First-principles data

PET-MAD-S 1.6 (machine-learned potential) run on rock salt InAs(110) in Fm-3m, 4.0 Å thick layer finished: surface energy σ = 0.45 J/m²; vs experiment: InAs (F-43m): surface energy = 0.43 J/m² (single crystal, (110) face, indentation)
r2SCAN meta-GGA run on monoclinic Cu3Au2Sn in C2 (remark: doubtful: two programs disagree under PBEsol) finished: cell length a = 8.923 angstrom
HSE06 hybrid DFT run on orthorhombic CrAlSe3 in Cmc21, neutral selenium-on-aluminum antisite (Se_{Al}), supercell size: 30 atoms, reference: pure elements (remark: doubtful: it includes the strain energy of another functional's geometry) finished: formation energy = 4.18 eV
MACE-MPA-0 (machine-learned potential) run on tetragonal Ca2YAg in P4mm finished: bulk modulus B_0 = 27 GPa
PET-OMat-S (machine-learned potential) run on tetragonal Mn4Fe2Pt2PdNi in I4mm (remark: doubtful: the cell and its end members may not have kept one structure) finished: Fe6Pt2PdNi–Mn6Pt2PdNi mixing energy (P4mm endmembers as reference) = 0.248 meV per atom
DFT (PBEsol) run on hexagonal Mg2PdAl(0001) in P63/mmc, 8.6 Å thick layer finished: work function φ = 3.02 eV
r2SCAN meta-GGA run on Sc3RuPd2 in P4/mmm, (101) surface, 9.2 Å film finished: work function φ = 3.63 eV
MACE-MPA-0 (machine-learned potential) run on rhombohedral CuGaSi2O6 in R3 finished: C44 = 12.07 GPa, maximum phonon frequency at Γ (simulation cell) = 716.6 cm^-1, Hill-averaged Poisson ratio = 0.382
rev-vdW-DF2 run on tetragonal Sc2RuPd in P4/mmm finished: D(E) averaged from about 0.2 eV below to about 0.2 eV above E_F = 0.322 states/eV per atom, ⟨v_F⟩ = 4.847 10⁵ m/s
r²SCAN+SOC run on rhombohedral Ga8P7As in R3, neutral gallium monovacancy (V_{Ga}) (site 4 of 4), supercell size: 32 atoms, reference: pure elements (remark: doubtful: it includes the strain energy of another functional's geometry) finished: formation energy = 3.11 eV
r²SCAN+D3(BJ) run on orthorhombic BaAu2SnS4 in I222 finished: theoretical widest band gap in the vicinity of the Fermi level = 1.199 eV, theoretical occupied-unoccupied gap = 1.199 eV
r²SCAN+D3(BJ) run on CsLi2YBr6 in P1, neutral Br vacancy (site 6 of 6), 30-atom cell finished: total spin magnetic moment of the cell = 1 Bohr magnetons, maximum site-projected spin moment = 0.171 Bohr magnetons
optB86b-vdW run on monoclinic Be2ZnCdSi4P8 in C2 (remark: doubtful: it includes the strain energy of another functional's geometry) finished: BeZnSi2P4–BeCdSi2P4 mixing energy (Ama2 endmembers as reference) = 0.030 meV per atom
TPSS run on Hf4BN3 in Pm-3m, neutral N interstitial, 32-atom cell finished: D(E) averaged from about 0.4 eV below to about 0.4 eV above E_F = 0.245 states/eV per atom
MACE-MPA-0 (machine-learned potential) run on orthorhombic NiCu(100) in Pnma, 3.5 Å thick layer finished: surface energy σ = 1.76 J/m²
HSE06 hybrid DFT run on monoclinic Ti2Cr2C3 in C2/m finished: D(E) averaged from about 0.2 eV below to about 0.2 eV above E_F = 0.485 states/eV per atom
r2SCAN meta-GGA run on orthorhombic MgGeAsP in I212121 finished: Debye temperature derived from elastic moduli = 348.7 K
DFT (PBEsol) run on rhombohedral Ga4AlP5(11-20) in R3m, 5.8 Å thick layer finished: surface energy σ = 0.96 J/m²
vdW-DF-C09 run on rhombohedral Sn3Se4 in R-3m, neutral interstitial oxygen (O_{i}), Se-rich environment, 28 atoms per supercell (remark: doubtful: it includes the strain energy of another functional's geometry) finished: formation energy = -0.02 eV
PBEsol+DMFT run on orthorhombic Zr2TiIr2In3(010) in Amm2, 6.4 Å thick layer finished: max. long-lived d moment (PM state) = 0.141 Bohr magnetons, largest equal-time local magnetic moment of any d shell = 1.557 Bohr magnetons, quasiparticle mass renormalization = 1.041
MACE-MPA-0 (machine-learned potential) run on Ti3Au4 in I4/mmm, neutral Au vacancy (14-fold site), 35-atom cell, Au-rich finished: formation energy = 1.67 eV
r2SCAN meta-GGA run on orthorhombic VO2(100) in Cmcm, 8.4 Å thick layer finished: D(E) averaged from about 0.2 eV below to about 0.2 eV above E_F = 0.165 states/eV per atom, spin polarization near the Fermi level = 100 %, maximum site-projected spin moment = 1.491 Bohr magnetons
HSE06 hybrid DFT run on monoclinic Zn2SeMoO7 in P21, nitrogen incorporated on the oxygen sublattice (N_{O}) (site 6 of 7), 1-in-28 replacement finished: cell length a = 5.157 angstrom, b lattice parameter = 8.493 angstrom, unit-cell parameter c = 7.355 angstrom, mean separation between the doped site and its nearest neighbour (NN) = 1.867 angstrom, change in average atomic volume = 0.381 %
DFT-LDA run on Cu8GaAl2 in P-1 finished: D(E) averaged from about 0.4 eV below to about 0.4 eV above E_F = 0.272 states/eV per atom